Relaxed structures from a DFT study of C2H5 adsorbed on Mo(110) precovered with 2.3 (Cp) per nm²

They can include metastable forms and reference structures, such as a clean host or a free molecule. Learned potentials proposed many of the starting structures, and made any amorphous part.

A slab (C22H25Mo100), relaxed in rev-vdW-DF2 with the first 50 atoms held:
147
Lattice="13.6343 0 0 -4.5448 12.8545 0 0 0 22.5" pbc="T T F"
Mo 0 0 6
Mo 2.727 0 6
Mo 5.454 0 6
Mo 8.181 0 6
Mo 10.907 0 6
Mo -0.909 2.571 6
Mo 1.818 2.571 6
Mo 4.545 2.571 6
Mo 7.272 2.571 6
Mo 9.998 2.571 6
Mo -1.818 5.142 6
Mo 0.909 5.142 6
Mo 3.636 5.142 6
Mo 6.363 5.142 6
Mo 9.089 5.142 6
Mo -2.727 7.713 6
Mo 0 7.713 6
Mo 2.727 7.713 6
Mo 5.454 7.713 6
Mo 8.181 7.713 6
Mo -3.636 10.284 6
Mo -0.909 10.284 6
Mo 1.818 10.284 6
Mo 4.545 10.284 6
Mo 7.272 10.284 6
Mo 0.909 1.286 8.226
Mo 3.636 1.286 8.226
Mo 6.363 1.286 8.226
Mo 9.089 1.286 8.226
Mo 11.816 1.286 8.226
Mo 0 3.856 8.226
Mo 2.727 3.856 8.226
Mo 5.454 3.856 8.226
Mo 8.181 3.856 8.226
Mo 10.907 3.856 8.226
Mo -0.909 6.427 8.226
Mo 1.818 6.427 8.226
Mo 4.545 6.427 8.226
Mo 7.272 6.427 8.226
Mo 9.999 6.427 8.226
Mo -1.818 8.998 8.226
Mo 0.909 8.998 8.226
Mo 3.636 8.998 8.226
Mo 6.363 8.998 8.226
Mo 9.089 8.998 8.226
Mo -2.727 11.569 8.226
Mo 0 11.569 8.226
Mo 2.727 11.569 8.226
Mo 5.454 11.569 8.226
Mo 8.181 11.569 8.226
Mo 2.715 0.006 10.449
Mo 8.201 0.004 10.441
Mo 10.013 2.577 10.407
Mo 6.356 5.128 10.436
Mo 11.792 5.139 10.437
Mo 2.732 7.729 10.436
Mo -3.637 10.296 10.434
Mo 1.82 10.286 10.429
Mo -4.537 12.846 10.438
Mo 10.93 0 10.456
Mo -0.883 2.567 10.471
Mo 1.836 2.571 10.455
Mo 4.563 2.557 10.47
Mo 7.272 2.576 10.463
Mo 3.625 5.138 10.484
Mo 0.891 5.15 10.482
Mo 9.065 5.152 10.468
Mo -2.709 7.722 10.453
Mo 0.022 7.718 10.457
Mo 5.472 7.686 10.457
Mo 8.191 7.729 10.452
Mo -0.919 10.292 10.467
Mo 4.555 10.28 10.48
Mo 7.261 10.287 10.453
Mo 0.918 12.829 10.463
Mo 8.177 3.812 12.534
Mo 10.879 3.837 12.53
Mo 3.679 8.925 12.538
Mo 9.099 1.238 12.613
Mo 3.699 1.27 12.603
Mo 11.823 1.37 12.578
Mo 0.048 3.908 12.614
Mo 2.712 3.855 12.588
Mo 4.507 6.422 12.574
Mo 0.874 8.931 12.622
Mo -1.795 9.011 12.587
Mo 9.073 8.954 12.593
Mo -0.028 11.572 12.559
Mo 8.188 11.593 12.639
Mo 6.454 1.218 12.675
Mo 0.898 1.281 12.703
Mo 5.436 3.815 12.701
Mo -0.998 6.384 12.666
Mo 7.233 6.363 12.699
Mo 9.951 6.437 12.685
Mo 6.404 8.964 12.688
Mo 2.705 11.484 12.689
Mo -2.715 11.572 12.68
Mo 5.449 11.591 12.686
Mo 1.891 6.468 12.775
C 3.911 2.969 14.375
C -0.459 7.934 14.543
C 9.219 0.097 14.64
C 12.977 0.819 14.638
C 7.985 0.972 14.641
H 3.74 1.872 14.631
H 6.077 3.665 14.636
C 1.056 7.79 14.642
C 9.207 7.865 14.646
C 7.953 8.704 14.638
C 6.825 0.048 14.735
H 2.973 3.474 14.747
C 0.046 5.643 14.729
C 8.758 6.455 14.748
C -4.036 11.642 14.74
C 4.187 11.551 14.744
C -1.042 6.605 14.82
C 6.82 7.757 14.75
C 8.239 12.208 14.765
C -3.077 12.756 14.79
C 0.741 1.16 14.887
H 12.184 1.53 14.94
C 1.338 6.351 14.863
C 7.324 6.418 14.936
C 2.752 11.547 14.923
H -0.947 8.809 15.006
H -0.074 4.617 15.113
H 5.858 0.348 15.151
C 5.091 3.471 15.207
H 9.384 5.658 15.164
H 5.845 8.045 15.156
H 1.646 8.509 15.223
H 7.939 9.612 15.247
H 4.796 10.749 15.173
H 9.826 10.688 15.216
H -2.076 12.637 15.207
H 10.06 0.409 15.266
H 8.004 1.872 15.265
H 10.049 8.204 15.261
H -1.943 6.456 15.416
H 2.193 10.767 15.436
H 7.47 11.795 15.425
H 1.09 2.025 15.452
H 6.79 5.626 15.455
H 2.091 6.022 15.584
H 4.85 4.409 15.726
H 5.424 2.721 15.943

A slab (C22H25Mo100), relaxed in rev-vdW-DF2 with the first 50 atoms held:
147
Lattice="13.6343 0 0 -4.5448 12.8545 0 0 0 22.5" pbc="T T F"
Mo 0 0 6
Mo 2.727 0 6
Mo 5.454 0 6
Mo 8.181 0 6
Mo 10.907 0 6
Mo -0.909 2.571 6
Mo 1.818 2.571 6
Mo 4.545 2.571 6
Mo 7.272 2.571 6
Mo 9.998 2.571 6
Mo -1.818 5.142 6
Mo 0.909 5.142 6
Mo 3.636 5.142 6
Mo 6.363 5.142 6
Mo 9.089 5.142 6
Mo -2.727 7.713 6
Mo 0 7.713 6
Mo 2.727 7.713 6
Mo 5.454 7.713 6
Mo 8.181 7.713 6
Mo -3.636 10.284 6
Mo -0.909 10.284 6
Mo 1.818 10.284 6
Mo 4.545 10.284 6
Mo 7.272 10.284 6
Mo 0.909 1.286 8.226
Mo 3.636 1.286 8.226
Mo 6.363 1.286 8.226
Mo 9.089 1.286 8.226
Mo 11.816 1.286 8.226
Mo 0 3.856 8.226
Mo 2.727 3.856 8.226
Mo 5.454 3.856 8.226
Mo 8.181 3.856 8.226
Mo 10.907 3.856 8.226
Mo -0.909 6.427 8.226
Mo 1.818 6.427 8.226
Mo 4.545 6.427 8.226
Mo 7.272 6.427 8.226
Mo 9.999 6.427 8.226
Mo -1.818 8.998 8.226
Mo 0.909 8.998 8.226
Mo 3.636 8.998 8.226
Mo 6.363 8.998 8.226
Mo 9.089 8.998 8.226
Mo -2.727 11.569 8.226
Mo 0 11.569 8.226
Mo 2.727 11.569 8.226
Mo 5.454 11.569 8.226
Mo 8.181 11.569 8.226
Mo 5.458 0.004 10.42
Mo 1.818 2.568 10.42
Mo 7.24 2.569 10.429
Mo 6.36 5.143 10.449
Mo 9.076 5.125 10.431
Mo 10.899 7.7 10.407
Mo -0.911 10.261 10.439
Mo 4.556 10.28 10.427
Mo 7.259 10.298 10.44
Mo 9.987 10.273 10.441
Mo 10.939 0.006 10.459
Mo 4.526 2.579 10.468
Mo 9.992 2.558 10.461
Mo 12.714 2.573 10.482
Mo 0.926 5.12 10.454
Mo 3.642 5.163 10.451
Mo 11.807 5.157 10.457
Mo 0.021 7.69 10.46
Mo 2.725 7.72 10.467
Mo 5.462 7.722 10.452
Mo 8.183 7.714 10.48
Mo 1.822 10.283 10.486
Mo -1.8 12.848 10.473
Mo -4.535 12.85 10.462
Mo 3.66 12.85 10.469
Mo 3.625 1.261 12.546
Mo 6.363 1.295 12.549
Mo 9.088 1.286 12.546
Mo -0.848 6.397 12.538
Mo 9.076 9.074 12.545
Mo 0.902 1.25 12.581
Mo -0.029 3.871 12.556
Mo 8.185 3.879 12.612
Mo 4.527 6.373 12.604
Mo -1.784 9 12.568
Mo 2.705 11.632 12.561
Mo 8.25 11.589 12.605
Mo 11.813 1.288 12.708
Mo 2.69 3.798 12.681
Mo 5.418 3.871 12.664
Mo 10.874 3.89 12.668
Mo 1.858 6.416 12.712
Mo 7.319 6.41 12.654
Mo 10.031 6.471 12.676
Mo 0.881 8.965 12.699
Mo 3.667 9.041 12.683
Mo 6.386 9.017 12.664
Mo -2.657 11.48 12.689
Mo 0.047 11.587 12.726
Mo 5.457 11.555 12.681
C 13.078 0.461 14.393
H 0.493 0.832 14.632
H 11.194 1.683 14.65
C 9.372 4.131 14.637
C 8.123 4.972 14.642
C 4.631 5.242 14.636
C 3.378 6.084 14.639
C -0.767 9.197 14.627
C -1.995 10.071 14.635
C 3.816 10.88 14.6
C 4.174 3.832 14.731
C 2.242 5.14 14.747
C 10.511 5.08 14.725
C 8.574 6.387 14.718
C 0.396 10.114 14.749
H 8.566 12.224 14.693
C 5.201 9.02 14.787
C 3.792 9.421 14.82
C 6.033 10.225 14.808
C 5.169 11.398 14.84
C -1.515 11.467 14.766
C 2.744 3.8 14.926
C 10.009 6.427 14.904
H 2.946 11.51 14.879
C -0.078 11.467 14.954
H 4.805 3.027 15.124
H 11.484 4.796 15.136
H 7.948 7.184 15.134
C 12.074 1.226 15.245
H 1.27 5.433 15.154
H 5.534 8.079 15.231
H -0.783 8.279 15.225
H -2.864 9.747 15.216
H 1.336 9.791 15.199
H 7.042 10.229 15.22
H -2.126 12.262 15.204
H 9.377 3.227 15.254
H 7.3 4.643 15.284
H 5.454 5.569 15.28
H 3.377 6.976 15.269
H 2.195 2.982 15.387
H 10.549 7.226 15.412
H 5.373 12.29 15.432
H 3.074 8.932 15.484
H 0.473 12.245 15.479
H 12.531 2.089 15.75
H 11.568 0.584 15.982

A slab (C22H25Mo100), relaxed in rev-vdW-DF2 with the first 50 atoms held:
147
Lattice="13.6343 0 0 -4.5448 12.8545 0 0 0 22.5" pbc="T T F"
Mo 0 0 6
Mo 2.727 0 6
Mo 5.454 0 6
Mo 8.181 0 6
Mo 10.907 0 6
Mo -0.909 2.571 6
Mo 1.818 2.571 6
Mo 4.545 2.571 6
Mo 7.272 2.571 6
Mo 9.998 2.571 6
Mo -1.818 5.142 6
Mo 0.909 5.142 6
Mo 3.636 5.142 6
Mo 6.363 5.142 6
Mo 9.089 5.142 6
Mo -2.727 7.713 6
Mo 0 7.713 6
Mo 2.727 7.713 6
Mo 5.454 7.713 6
Mo 8.181 7.713 6
Mo -3.636 10.284 6
Mo -0.909 10.284 6
Mo 1.818 10.284 6
Mo 4.545 10.284 6
Mo 7.272 10.284 6
Mo 0.909 1.286 8.226
Mo 3.636 1.286 8.226
Mo 6.363 1.286 8.226
Mo 9.089 1.286 8.226
Mo 11.816 1.286 8.226
Mo 0 3.856 8.226
Mo 2.727 3.856 8.226
Mo 5.454 3.856 8.226
Mo 8.181 3.856 8.226
Mo 10.907 3.856 8.226
Mo -0.909 6.427 8.226
Mo 1.818 6.427 8.226
Mo 4.545 6.427 8.226
Mo 7.272 6.427 8.226
Mo 9.999 6.427 8.226
Mo -1.818 8.998 8.226
Mo 0.909 8.998 8.226
Mo 3.636 8.998 8.226
Mo 6.363 8.998 8.226
Mo 9.089 8.998 8.226
Mo -2.727 11.569 8.226
Mo 0 11.569 8.226
Mo 2.727 11.569 8.226
Mo 5.454 11.569 8.226
Mo 8.181 11.569 8.226
Mo 2.723 0.006 10.43
Mo 12.703 2.568 10.437
Mo -1.803 5.15 10.45
Mo 0.921 5.153 10.447
Mo 3.647 5.155 10.446
Mo 9.1 5.152 10.442
Mo -2.728 7.726 10.426
Mo 2.728 7.716 10.428
Mo 8.16 7.712 10.443
Mo 1.834 10.261 10.45
Mo 4.561 10.29 10.438
Mo 9.99 10.271 10.449
Mo 6.399 12.852 10.428
Mo 8.193 0.003 10.458
Mo 1.803 2.575 10.475
Mo 4.529 2.577 10.474
Mo 7.246 2.557 10.46
Mo 9.978 2.577 10.468
Mo 6.385 5.124 10.46
Mo -0.018 7.726 10.466
Mo 5.456 7.707 10.485
Mo -0.921 10.303 10.458
Mo 7.277 10.282 10.451
Mo -4.522 12.85 10.473
Mo 0.923 12.85 10.483
Mo 9.103 1.254 12.538
Mo 11.797 1.269 12.534
Mo 4.577 6.338 12.545
Mo 0.877 8.999 12.55
Mo 0.032 11.533 12.549
Mo 3.671 1.307 12.592
Mo 0.948 1.351 12.592
Mo 5.398 3.814 12.623
Mo 1.769 6.388 12.609
Mo 9.985 6.386 12.575
Mo -0.906 6.463 12.596
Mo 9.104 9.052 12.594
Mo 5.457 11.529 12.611
Mo 6.375 1.24 12.7
Mo -0.09 3.842 12.663
Mo 8.164 3.822 12.687
Mo 10.871 3.871 12.686
Mo 7.305 6.401 12.684
Mo 3.601 8.93 12.689
Mo -1.853 8.997 12.694
Mo 6.328 9.004 12.67
Mo 2.771 11.52 12.67
Mo -2.694 11.629 12.688
Mo 8.231 11.575 12.663
Mo 2.715 3.924 12.758
C 5.124 2.011 14.417
C 0.445 5.394 14.549
H 4.057 1.695 14.645
C 1.963 5.285 14.636
C 10.144 5.326 14.645
C 8.891 6.164 14.627
C 10.317 9.295 14.624
C 9.044 10.103 14.65
C 5.541 10.426 14.642
C 4.298 11.281 14.638
H 6.993 0.784 14.683
C 1.02 3.118 14.721
H 5.149 3.092 14.74
C 9.697 3.918 14.749
C 7.757 5.217 14.737
C 5.074 9.018 14.739
C -2.205 10.27 14.735
C 3.151 10.344 14.729
C 9.46 11.522 14.746
C -0.098 4.047 14.814
C 2.292 3.856 14.865
C 8.261 3.878 14.922
C 3.64 8.995 14.92
C -2.744 11.596 14.929
H -0.065 6.253 15.02
H 0.931 2.084 15.091
H 6.783 5.506 15.145
H -1.228 9.999 15.144
H 2.179 10.637 15.14
H 8.806 12.306 15.144
H 10.32 3.121 15.17
H 10.991 5.672 15.246
H 2.543 6.024 15.202
H 8.871 7.079 15.226
H 5.695 8.222 15.163
H 10.356 8.385 15.232
C 6.074 1.165 15.259
H 8.225 9.746 15.284
H 6.371 10.752 15.276
H 4.305 12.184 15.257
H 7.731 3.089 15.446
H -0.988 3.863 15.416
H 3.09 8.209 15.434
H -2.215 12.419 15.407
H 5.58 0.258 15.634
H 3.046 3.553 15.597
H 6.513 1.718 16.106

A slab (C22H25Mo100), relaxed in rev-vdW-DF2 with the first 50 atoms held:
147
Lattice="13.6343 0 0 -4.5448 12.8545 0 0 0 22.5" pbc="T T F"
Mo 0 0 6
Mo 2.727 0 6
Mo 5.454 0 6
Mo 8.181 0 6
Mo 10.907 0 6
Mo -0.909 2.571 6
Mo 1.818 2.571 6
Mo 4.545 2.571 6
Mo 7.272 2.571 6
Mo 9.998 2.571 6
Mo -1.818 5.142 6
Mo 0.909 5.142 6
Mo 3.636 5.142 6
Mo 6.363 5.142 6
Mo 9.089 5.142 6
Mo -2.727 7.713 6
Mo 0 7.713 6
Mo 2.727 7.713 6
Mo 5.454 7.713 6
Mo 8.181 7.713 6
Mo -3.636 10.284 6
Mo -0.909 10.284 6
Mo 1.818 10.284 6
Mo 4.545 10.284 6
Mo 7.272 10.284 6
Mo 0.909 1.286 8.226
Mo 3.636 1.286 8.226
Mo 6.363 1.286 8.226
Mo 9.089 1.286 8.226
Mo 11.816 1.286 8.226
Mo 0 3.856 8.226
Mo 2.727 3.856 8.226
Mo 5.454 3.856 8.226
Mo 8.181 3.856 8.226
Mo 10.907 3.856 8.226
Mo -0.909 6.427 8.226
Mo 1.818 6.427 8.226
Mo 4.545 6.427 8.226
Mo 7.272 6.427 8.226
Mo 9.999 6.427 8.226
Mo -1.818 8.998 8.226
Mo 0.909 8.998 8.226
Mo 3.636 8.998 8.226
Mo 6.363 8.998 8.226
Mo 9.089 8.998 8.226
Mo -2.727 11.569 8.226
Mo 0 11.569 8.226
Mo 2.727 11.569 8.226
Mo 5.454 11.569 8.226
Mo 8.181 11.569 8.226
Mo 5.439 0.002 10.449
Mo 8.198 0.003 10.438
Mo -0.907 2.562 10.447
Mo 7.263 2.557 10.449
Mo 3.671 5.146 10.419
Mo 9.097 5.151 10.435
Mo 5.423 7.715 10.425
Mo -0.892 10.276 10.449
Mo 1.82 10.299 10.443
Mo 4.538 10.286 10.446
Mo 7.253 10.271 10.434
Mo 9.079 12.838 10.408
Mo 10.904 0.007 10.484
Mo 1.814 2.565 10.456
Mo 4.539 2.559 10.46
Mo 9.986 2.595 10.46
Mo -1.806 5.141 10.489
Mo 0.929 5.136 10.466
Mo 6.386 5.134 10.474
Mo -0.017 7.708 10.456
Mo 2.704 7.714 10.476
Mo 8.177 7.702 10.46
Mo 10.888 7.721 10.468
Mo -3.642 10.301 10.461
Mo -1.803 12.844 10.477
Mo 4.557 6.442 12.537
Mo 7.272 6.466 12.533
Mo 0.941 1.297 12.573
Mo 6.375 1.335 12.589
Mo 11.801 1.359 12.557
Mo 10.953 3.847 12.571
Mo 2.783 3.869 12.575
Mo -0.869 6.383 12.593
Mo 1.802 6.372 12.591
Mo -1.88 8.99 12.6
Mo 6.345 9.039 12.609
Mo -2.693 11.529 12.551
Mo 2.71 11.525 12.581
Mo 3.564 1.271 12.714
Mo 9.046 1.298 12.682
Mo 5.499 3.859 12.667
Mo 8.221 3.917 12.698
Mo 10.03 6.461 12.703
Mo 0.889 8.961 12.685
Mo 3.597 8.994 12.66
Mo 8.998 9.047 12.668
Mo 0.01 11.561 12.694
Mo 5.48 11.572 12.668
Mo 8.197 11.624 12.682
Mo -0.013 3.821 12.807
C -2.112 7.274 14.357
C 7.577 1.545 14.623
C 1.924 1.694 14.63
H 9.363 6.566 14.622
H -1.923 8.368 14.621
C 7.513 9.268 14.633
C 6.273 10.127 14.644
C 2.802 10.495 14.648
C 1.535 11.303 14.627
C 0.504 2.194 14.688
C 6.293 2.333 14.654
C 8.675 2.535 14.745
C 2.789 2.912 14.672
C 6.686 3.758 14.745
C 1.889 4.087 14.747
H -1.175 6.745 14.71
C 2.387 9.076 14.735
C 8.664 10.203 14.725
C 0.421 10.333 14.733
C 6.744 11.535 14.732
C 0.508 3.638 14.929
C 8.117 3.852 14.934
C 0.953 8.999 14.914
C 8.18 11.556 14.911
H 3.036 8.291 15.14
H 9.633 9.913 15.143
H -0.555 10.607 15.144
H 7.63 0.626 15.214
H -0.275 1.586 15.156
H 9.657 2.282 15.154
H 6.026 4.533 15.155
H 2.232 5.021 15.204
C 10.348 6.778 15.195
H 7.506 8.36 15.245
H 1.494 12.221 15.221
H 6.128 12.334 15.156
H 2.175 0.839 15.27
H 5.48 1.957 15.285
H 3.697 2.917 15.279
H 5.447 9.804 15.285
H 3.629 10.853 15.271
H 0.435 8.187 15.422
H 8.73 12.334 15.438
H 8.619 4.662 15.456
H -0.181 4.122 15.624
H 10.591 5.847 15.726
H 10.008 7.536 15.92
